WNbI$_{2}$Cl$_{4}$ [P$\bar{1}$, no. 2] by r2SCAN+U+rVV10 -> V/N 29.6 Å³ per atom
(C2H8N)2(Br2)Br2 [C2/m] by r2SCAN+D4 -> theoretical density 2.09 g/cm³, energy relative to competing phases 85 meV/atom
Mn$_{7}$Cs$_{2}$Sb$_{4}$Te$_{2}$ [Cmm2, no. 35] by r2SCAN+rVV10 (remark: the magnetic order is undecided) -> magnetization M 0.33 Bohr magnetons per atom
PrScSi [I4/mmm] by DFT-PBE (remark: 4f moments left out) -> magnetization M 0.24 Bohr magnetons per atom
Sr2CdF6 [P-62m] by DFT-HSE06 -> theoretical E$_{g}$^dir 7.44 eV
PbCO3 [P21/m] by DFT-HSE06 -> theoretical energy band gap 5.12 eV; vs measured: PbCO3 (Pnma): band gap 4.4 eV
Al$_{3}$GaNb$_{2}$Zr$_{3}$ [P6$_{3}$/mcm, no. 193] by DFT-PBEsol -> theoretical energy band gap 0.00 eV
AgLaSi [I4$_{1}$md, no. 109] by DFT-PBE -> formation enthalpy -0.52 eV per atom
WCoMg$_{2}$O$_{6}$ [R3, no. 146] by a learned potential, which relaxed it where DFT didn't -> relaxed volume (MLIP only) 10.47 Å³ per atom, formation energy ΔE$_{f}$ predicted by a machine-learned interatomic potential (MLIP) for its own relaxed structure -2.421 eV per atom, ML-predicted energy above hull at the ML-relaxed geometry 37 meV/atom
CdAg [Immm, no. 71] by DFT-r2SCAN -> magnetization M 0.00 Bohr magnetons per atom
SnZn$_{4}$CuRh$_{2}$ [R3m, no. 160] by DFT-r2SCAN -> shear elastic modulus 40 GPa, tensile modulus 111 GPa
Re7CoN2 [P-6m2] by DFT-r2SCAN -> largest site-resolved magnetic moment 1.78 μ_B, magnetisation μ$_{0M}$ 0.00 T, absolute DOS spin polarization at E$_{F}$ 0.0 %, energy by which FM order is favored over the best competing order -101 meV per magnetic atom